Computed values

## Pd2Sn2Se5S (space group Cm, No. 8)
rVV10 results
electron band mass: 0.31 m_e

## TiNbP2 (space group P-3m1)
HSE06 hybrid DFT results
elastic-constant Debye temperature TD: 592.3 K

## ZrO2 (space group P42/nmc), +3% shear strain between [100] and [001]
DFT (PBEsol) results
low-frequency dielectric constant: 47.9
experiment: unstrained ZrO2 (tetragonal, P42/nmc): static permittivity 26 (ceramic, 298 K, at 100 kHz)

## TlSbF4 (space group C2)
r2SCANh results
calculated direct gap Eg,dir: 5.117 eV

## TaVIr6Al4 (space group I4/mmm, No. 139), -1.2% uniaxial strain along [001]
rMS-RPBEl results
average DOS within approximately ±0.4 eV of the Fermi level: 0.370 states/eV per atom
strain energy per atom: 1.305 meV/atom
σ (uniaxial, tension positive): -3.139 GPa

## LaCoSi3 (space group I4mm, No. 107)
r2SCAN meta-GGA results
cell volume per atom: 16.7 Å³/atom

## Rb3TaTeSePo2 (space group Cm)
r2SCAN+D3(BJ)-ATM results
electron band mass: 0.96 m_e

## Ge4O2SBr2 (space group C2/m)
DFT (PBEsol) results
calculated energy gap: 1.09 eV

## PdAgCu (space group P3m1, No. 156)
SevenNet-l3i5 (machine-learned potential) results
remark: without LO-TO splitting
highest phonon wavenumber at q = 0 (without LO–TO splitting): 205 cm-1

## KMnSe2 (space group I-4m2, No. 119)
HSE06 hybrid DFT results
calculated energy gap: 0.00 eV

## ScSbO4 (space group Cmmm, No. 65)
HSE06 hybrid DFT results
calculated energy gap: 3.38 eV

## Sr3CaF8 (space group Pm-3m)
DD-PBE0 results
calculated energy gap: 12.15 eV

## Sc3Ni2Hg (space group P4/mmm, No. 123)
SevenNet-l3i5 (machine-learned potential) results
bulk modulus K: 98 GPa

## NaO3 (space group P21)
HSE06 hybrid DFT results
remark: doubtful: it relaxed to a cell whose proportions differ from the given one's by over 8%
average DOS within approximately ±0.2 eV of the Fermi level: 0.504 states/eV per atom

## InGa2AsSb2 (space group P3m1), -3% biaxial strain in the (10-10) plane
vdW-DF-cx results
average DOS within approximately ±0.2 eV of the Fermi level: 0.069 states/eV per atom

## CaWO4 (space group I41/a), -1% uniaxial strain along [001]
r2SCAN meta-GGA results
low-frequency dielectric constant: 10.4
experiment: unstrained CaWO4 (I41/a): static permittivity 10 (ceramic, microwave frequency, sintered 1150 C)

## CaCuAsN (space group P4/nmm)
DFT (PBEsol) results
lowest optical-branch frequency at the BZ center (negative for an imaginary mode): 86.66 cm-1
phonon resistivity ρph perpendicular to c at T = 300 K: 10.93 micro-ohm cm
c-axis ρe-ph at 300 K: 158.9 micro-ohm cm
λ: 0.234
electron MFP at 300 K: 13.02 nm

## Ba2La2AgAuSe2Te4 (space group Amm2, No. 38)
DFT (PBEsol) results
bulk modulus K: 43 GPa

## KSnSb (space group R3m, No. 160)
PET-OMat-S+D3(BJ) (machine-learned potential) results
enthalpy of formation: -0.34 eV atom⁻¹

## SiS2-type beryllium chloride
HSE06+D3(BJ) results
calculated energy gap: 7.88 eV

## Ti2HfNbRu4 (space group P4/mmm)
DFT (PBEsol) results
electron-phonon resistivity at 300 K: 15.0 micro-ohm cm

## SnGeSi (space group P3m1, No. 156), -2% biaxial strain in the (0001) plane
revTPSS results
average DOS within approximately ±0.2 eV of the Fermi level: 0.064 states/eV per atom

## LaAs2 (space group P21/m)
DFT (PBEsol) results
remark: without LO-TO splitting
highest phonon wavenumber at q = 0 (without LO–TO splitting): 179 cm-1

## Ag2Al5 (space group C2/m, No. 12), on the lattice of Co2Al5
DFT (PBEsol) results
λ: 0.306
electron MFP at 300 K: 16.75 nm

## Cs2PbZn2Te4 (space group C2/m, No. 12)
r2SCAN meta-GGA results
remark: without LO-TO splitting
highest phonon wavenumber at q = 0 (without LO–TO splitting): 193 cm-1

## TiAgAl (space group P63/mmc)
DFT-LDA results
calculated energy gap: 0.00 eV

## WAg5 (space group R32)
EAM (force field) results
lowest optical-branch frequency at the BZ center (negative for an imaginary mode): 68.55 cm-1

## Zr4AuCu (space group Cmmm, No. 65)
r2SCAN meta-GGA results
enthalpy of formation: -0.29 eV atom⁻¹

## Li4Br2IClF4 (space group Amm2, No. 38)
r2SCAN meta-GGA results
remark: doubtful: two programs disagree under PBEsol
a-axis length: 4.960 Å
cell length b: 3.916 Å

## RuTe2 (space group Pa-3)
PET-OMAD-S (machine-learned potential) results
isotropic shear modulus μ (Hill approximation): 72.71 GPa
E_VRH: 179.7 GPa
c11: 231.6 GPa
c12: 54.02 GPa
c44: 63.59 GPa
Hill-averaged Poisson ratio: 0.235

## Mg2NiCu (space group Fm-3m, No. 225)
optPBE-vdW results
remark: without LO-TO splitting
highest phonon wavenumber at q = 0 (without LO–TO splitting): 288 cm-1

## Zr3CN (space group R32, No. 155)
r2SCAN meta-GGA results
a-axis length: 5.700 Å
lattice constant c: 15.94 Å
ρ: 6.655 g cm⁻³
mean nearest-neighbor separation: 2.292 Å